First-principles data

With r2SCAN, we obtain for orthorhombic ZrTiSn2 [Pmn21] (remark: doubtful: it includes the strain energy of another functional's geometry) a formation energy of -0.34 eV per atom.
Calculations on a (11-20)-oriented rhombohedral Si2CGe surface [R3m] (5.0 Å slab) with PBEsol yield an average distance from each atom to its closest neighbor of 1.998 angstrom, a z_max − z_min of the slab's atomic positions of 4.698 angstrom and a closest atom–atom distance of 1.807 angstrom.
Calculations on Si_Sb in trigonal K2Sb2Al2O7 [P-3m1] (1-in-4 replacement) with r2SCANh yield a theoretical largest eigenvalue gap in the neighborhood of the Fermi level of 2.787 eV, a theoretical highest occupied to lowest unoccupied eigenvalue gap of 2.787 eV, a M_tot per cell of 1 μB and a maximum local spin moment of 0.238 μB.
Calculations on monoclinic KScHfSnO6 [Pm] with rSCAN (remark: doubtful: it includes the strain energy of another functional's geometry) yield an energy relative to the composition-weighted average of KScSn2O6 and KScHf2O6 in their Pmm2 forms of -3.050 meV per atom.
Calculations on a (010)-oriented monoclinic Ti3CrN4 surface [C2/m] (4.4 Å slab) with PBEsol yield a work function of 3.69 eV.
Calculations on a (010) film of InAl2P3 (about 12 Å thick ({110} on the underlying cubic axes)) with PBE+D3(BJ) yield an E_vac − E_VBM of 5.53 eV.
With PBE, we obtain for a (10-11)-oriented bismuth-I surface (11.1 Å slab) a surface energy of 0.30 J m⁻². In the lab, Bi (phase not stated) shows a mean surface energy of 0.501 J/m² (509 to 518 K).
With PBE, we obtain for a (010)-oriented orthorhombic VSn2 surface [Fddd] (9.5 Å slab) an average distance from each atom to its closest neighbor of 2.653 angstrom, a z_max − z_min of the slab's atomic positions of 8.391 angstrom and a closest atom–atom distance of 2.426 angstrom.
With rVV10, we obtain for neutral Mo_Te in trigonal Mo2S2SeTe [P3m1] (supercell of 24 atoms) an average outward displacement of the defect's nearest neighbors of -0.062 angstrom and a maximum host-atom displacement of 0.089 angstrom.
With r2SCAN, we obtain for orthorhombic Ba4Mg2In2Si3Ge [Fmm2] a V/N of 31.0 Å³ per atom.
With PBEsol, we obtain for cuprostibite (dicopper antimonide) a N(E) within ~0.2 eV of E_F of 0.319 states/eV per atom.
With PBE, we obtain for trigonal Sn2GeSi [P3m1] a N(E) within ~0.4 eV of E_F of 0.149 states/eV per atom.
Calculations on the (11-20) face of hexagonal tantalum phosphide (TaP) [P-6m2] (16.4 Å slab) with RPBE (remark: doubtful: it includes the strain energy of another functional's geometry) yield a surface energy of 2.43 J m⁻².
With PBEsol, we obtain for a (110)-oriented orthorhombic MnCoPdNi surface [Pmm2] (4.2 Å slab) a surface energy of 1.96 J m⁻².
Calculations on a (010)-oriented orthorhombic TaNbAsP surface [Imm2] (6.8 Å slab) with r2SCAN yield a N(E) within ~0.2 eV of E_F of 0.507 states/eV per atom.
With r2SCAN+D3(BJ), we obtain for a sheet of In2TeSe [R3m] (3 layers) (remark: doubtful) an E_vac − E_VBM of 5.00 eV.
Calculations on MnSe2 [Pa-3] with MACE-MPA-0 (machine-learned potential) (remark: not the ground state) yield a V/N of 18.9 Å³ per atom.
Calculations on an atomically thin sheet of trigonal HfSeS [P3m1] (1-layer-thick film) with PBE+D3(BJ) yield an E_vac − E_VBM of 5.73 eV.
Calculations on a (010)-oriented monoclinic La2YLuO6 surface [Cm] (3.8 Å slab) with PBE yield an average distance from each atom to its closest neighbor of 2.174 angstrom, a z_max − z_min of the slab's atomic positions of 3.175 angstrom and a closest atom–atom distance of 2.078 angstrom.
With PW91, we obtain for neutral V_Ge (site 1 of 5) in monoclinic SiGe5N8 [Pm] (supercell of 28 atoms) a M_tot per cell of 4 μB and a maximum local spin moment of 0.376 μB.
Calculations on a (11-20)-oriented trigonal GeSi5 surface [P3m1] (H-passivated thin film, t = 7.8 Å) with PBE0@PBE yield an E_vac − E_VBM of 5.44 eV.
Calculations on a (11-20)-oriented trigonal Si3CGe2 surface [P3m1] (5.4 Å slab) with LDA (remark: doubtful: it includes the strain energy of another functional's geometry) yield a surface energy of 0.91 J m⁻².
With r2SCAN, we obtain for Mo_Re in trigonal TiReSi [P31m] (1-in-9 replacement) a N(E) within ~0.4 eV of E_F of 0.318 states/eV per atom.
With MACE-MPA-0 (machine-learned potential), we obtain for tetragonal Hf2ZrCN2 [I4/mmm] (remark: without LO-TO splitting) a maximum zone-center phonon frequency (no LO-TO splitting) of 484 cm⁻¹.